Formula & Space group & System & Theory & Remark & Cell volume per atom [Å3/atom] \\
\hline
antiperovskite Co3SnC & Pm-3m & - & DFT-r2SCAN & doubtful & 11.2 \\
CdHgZnS3 & P3m1 & -1% biaxial strain in the (0001) plane & Stillinger-Weber (force field) & - & 22.8 \\